- cubic RhZrMg$_2$ (F$\bar{4}$3m), substitutional In impurity at the Mg site (In$_{Mg}$) (next to 4 Mg and 4 Zr), substitution level 1/16: HSE06 DOS within ~0.4 eV of E$_F$ 0.667 states/eV per atom
- orthorhombic Cd$_3$Mg$_2$Se$_2$Te$_3$ (Imm2), (0 1 0) surface, 4.5 Å slab: r2SCAN electron affinity 3.49 eV
- tetragonal Ir$_2$CaSiGe (P4/nmm): PBEsol DOS within ~0.2 eV of E$_F$ 0.479 states/eV per atom, VRH shear modulus G 46.66 GPa, VRH Young's modulus 127.6 GPa, elastic constant C$_{11}$ 206.8 GPa, elastic constant C$_{12}$ 142.4 GPa, elastic constant C$_{13}$ 130.6 GPa
- tetragonal SnS (P4/nmm), (0 0 1) surface, 5.7 Å slab: HISS+SOC (remark: doubtful: it includes the strain energy of another functional's geometry) surface energy per unit area -0.08 J m-2
- orthorhombic GaInPAs (Pmm2), (0 1 0) surface, 6.1 Å slab: PBEsol work function 4.93 eV
- orthorhombic Zn$_3$LaGe (Fmm2): PBEsol computed bandgap 0.00 eV
- rhombohedral GaCdAsS (R3m), (11$\bar{2}$0) surface, 8.1 Å slab: LDA (remark: doubtful: it includes the strain energy of another functional's geometry) surface energy per unit area 0.69 J m-2
- hexagonal Nb$_2$CN (P6$_3$/mmc), substitutional P impurity at the C site (P$_{C}$), substitution level 1/8: r2SCAN DOS within ~0.4 eV of E$_F$ 0.400 states/eV per atom
- Ag2CuVTe4 (P-42m): PBEsol (remark: doubtful) m$_e$* 1.58 mₑ
- Mo3Ag (Cmmm), neutral Ag-on-Mo antisite (8-fold site), 36-atom cell: HSE06 DOS within ~0.4 eV of E$_F$ 0.532 states/eV per atom
- trigonal Si$_4$CGe$_3$ (P3m1), (11$\bar{2}$0) surface, 7.4 Å slab: HSE06 electron affinity 4.24 eV
- orthorhombic Zn$_4$HgS$_4$Se (Imm2), (1 0 0) surface, 3.9 Å slab: PBEsol electron affinity 3.69 eV
- TaPdZn2 (P4/mmm), (110) surface, 10.1 Å film: r²SCAN+SOC work function 4.51 eV
- hexagonal Zr$_8$Sc (P6/mmm), (10$\bar{1}$0) surface, 22.3 Å slab: HSE06 (remark: doubtful: it includes the strain energy of another functional's geometry) surface energy per unit area 2.08 J m-2
- monoclinic W$_2$ZrHfC$_4$ (C2/m), (0 1 0) surface, 6.3 Å slab: r2SCAN work function 3.69 eV
- monoclinic In$_4$Sb$_4$SeS$_3$ (Cm): HSE06+D3 avg. distance from Se to its 3 NNs 2.641 Å, avg. distance from S to its 3 NNs 2.528 Å